First-principles data

H2O on Si(100)-(2×1) with each dimer atom capped by a single F, non-dissociative adsorption, θ = 0.85 nm⁻² by r2SCAN+rVV10 => net charge of the adsorbed species by Bader partitioning 0.02 e, VL shift upon adsorption -0.43 eV
Mo(N(CH3)2)4 adsorbed on Mo(110) precovered with 3.4 N(CH3)2 per nm², slab area 1.75 × 10⁻¹⁴ cm² per cell by rev-vdW-DF2 => net charge of the adsorbed species by Bader analysis -0.95 e, adsorbate-induced work function change -0.18 eV, maximum harmonic vibrational wavenumber of the adsorbate 3122 1/cm
H2S/H(1 ML, fcc)/Co(0001), non-dissociative adsorption, θ = 1.19 nm⁻² by r2SCAN+rVV10 => net charge of the adsorbed species by Bader partitioning 0.00 e, work function shift upon adsorption -0.22 eV, magnitude of the net Hirshfeld spin moment on the adsorbate 0.00 μB
methanol on clean Ir(111), non-dissociative adsorption, θ = 0.98 nm⁻² by r2SCAN+rVV10 => net charge of the adsorbed species by Bader partitioning 0.09 e, work function shift upon adsorption -0.91 eV